Calculated properties

At the r2SCAN level, ScTi3C4 in Pm-3m shows a formation energy of -0.77 eV/atom.

According to r2SCAN+rVV10, Ta2WSi6(112) in I4/mmm has a surface energy of 2.77 J/m2.